Simulation summary

When VCo [Pm3̄m, No. 221] (+3% uniaxial strain along [111]) is calculated with LDA, the density of states within about 0.2 eV of the Fermi level is 1.490 states/eV per atom, the mean Fermi velocity is 2.388 10⁵ m/s, the spin polarisation near the Fermi level is 29.37 %, the largest spin moment on one atom is 1.064 μB, the magnetocrystalline anisotropy (positive for an easy axis) is 0.000 meV/atom and the magnetocrystalline anisotropy per volume (positive for an easy axis) is 0.000 MJ/m³.
When cubic perovskite SrSiO₃ (-0.5% biaxial strain in the (001) plane) is calculated with r2SCAN (remark: doubtful), the hole mass (harmonic mean over directions) is 0.891 m_e.